Hf3Ni2Si2Ge2 (Cm); r2SCAN; volume: 15 Å³/atom
La6Ag2Zn (P-3m1); PBEsol (remark: without LO-TO splitting); maximum zone-center phonon frequency (no LO-TO splitting): 119 1/cm
Cd4SnS5 (I4/mmm); HSE06; electronic density of states near the Fermi level (within about 0.2 eV): 0.065 states/eV per atom
AuCoF6 (P-1), 2D sheet, 2L; HSE06; theoretical VBM–CBM gap: 3.4 eV